{"compound": "gaseous MoHCl3", "system": "name: trichlorohydridomolybdenum", "method": "binary-encounter-Bethe (BEB) theory on Hartree-Fock orbitals with an ωB97M-V threshold", "remark": "not checked against measurements; Hartree-Fock's electronic state may differ from DFT's", "total electron-impact ionization cross section at 70 eV [Å²]": 13.6, "total electron-impact ionization cross section at 100 eV [Å²]": 13.2, "total electron-impact ionization cross section at 200 eV [Å²]": 10.4, "total electron-impact ionization cross section at 500 eV [Å²]": 6.04, "total electron-impact ionization cross section at 1000 eV [Å²]": 3.65}
{"compound": "gaseous SiH2(OH2)", "system": "name: aquadihydridosilicon", "method": "CCSD(T)//ωB97X-D3(BJ)", "remark": "not checked against measurements", "vertical ionization energy [eV]": 8.13, "adiabatic ionization energy [eV]": 7.36, "adiabatic electron affinity (the anion is in loosely held pieces) [eV]": 0.97, "anion vertical detachment energy (the anion is in loosely held pieces) [eV]": 1.50}
{"compound": "TiN (100), bare", "system": "MoCl5 adsorbed on a full inhibitor layer of acetylacetone (enol) (bound by Hacac → C5H7O2* + ½ H2; 3.4 per nm²), 1.78 nm² supercell, gas pressure 10 Pa", "method": "transition-state theory on optB88-vdW//r²SCAN+rVV10", "remark": "not checked against measurements; each molecule is taken to wait as the bound ion; the adsorbed precursor is ionized, so this holds only at about one per cell; with estimated vibrations", "log10 of the equilibrium fractional coverage by the intact molecule, ignoring reactions (400 °C)": 0.0}
{"compound": "La2Sn5", "space_group": "Cmmm", "system": "r2SCAN structure, axes a < c < b", "method": "r²SCAN", "ballistic conductance per area (across the (111) plane) [×10¹⁵ S/m²]": 0.302}